DFT results

crystal & space group & system & functional & remark & substitution energy [eV] \\
\hline
Ga$_3$AlSeTe$_5$ & Cm, no. 8 & S-on-Se substitution, 1 out of 5 & HSE06 & doubtful: it includes the strain energy of another functional's geometry & -0.03 \\